Computed values

Formula  Case  Theory  Remark  Result
T-phase (P42/nmc) Hf0.5Zr0.5O2 (100) film with 8 layers of metal ions and vacuum on both sides  indexed on a 3.6 × 3.6 × 5.2 Å cell, Hf and Zr in alternate planes, with 1 × (O replaced by NH) on each face per 37 Å² cell  one-shot HSE06 on r²SCAN+rVV10 orbitals and geometries  not checked against measurements; the film left that phase as it relaxed, and what it became depends on the search; rough, as the bare film leaves this phase  energy of reaction of the bare film with NH3 to release H2O, per O replaced by NH (exothermic if negative) 1.147 eV
T-phase (P42/nmc) HfO2 (100) film with 8 layers of metal ions and vacuum on both sides  indexed on a 3.6 × 3.6 × 5.2 Å cell, with 1 H2O taken up on each face per 37 Å² cell  one-shot HSE06 on r²SCAN+rVV10 orbitals and geometries  the same calculation in r2SCAN+rVV10 missed its lab check; it may have no barrier to the lower form; rough, as the bare film leaves this phase; only metastable  total-energy change on adsorption per H2O added to the pristine slab (negative if stabilizing) -1.249 eV
free-standing wurtzite (P6_3mc) ZnO(0001) slab with 4 cation layers  2×2 cell, with 2 × (F⁻ added on the positive face and H⁺ added on the negative face) per 36 Å² cell  LDA on r²SCAN+rVV10 geometries  not checked against measurements; rough, as the bare film leaves this phase  energy of reaction of the pristine film with HF, per charge pair formed on its faces (negative if exothermic) -1.700 eV
slab model of the orthorhombic Pca21 ZrO2 (011) surface (free-standing, 4 cation layers)  polar axis c, with 1 × (F⁻ added on the positive face and O replaced by F on the negative face) per 38 Å² cell  HSE06 on r²SCAN+rVV10 geometries  not checked against measurements; rough, as the bare film leaves this phase  ΔE per added surface charge pair vs. the bare slab (HF consumed, H2O released, ΔE < 0 is favorable) -1.616 eV
a free-standing (0001) film of 4 cation layers cut from wurtzite (P63mc) AlN  2×2 cell, with 3 × (F⁻ added on the positive face and H⁺ added on the negative face) per 33 Å² cell  LDA on r²SCAN+rVV10 geometries  not checked against measurements; rough, as the bare film leaves this phase  energy of reaction of the pristine film with HF, per charge pair formed on its faces (negative if exothermic) -3.233 eV
free-standing wurtzite (P6_3mc) GaN(0001) slab with 3 cation layers  2×2 cell, with 3 × (OH⁻ added on the positive face and H⁺ added on the negative face) per 35 Å² cell  r²SCAN on r²SCAN+rVV10 geometries  not checked against measurements; rough, as the bare film leaves this phase  energy of reaction of the pristine film with H2O, per charge pair formed on its faces (negative if exothermic) -2.529 eV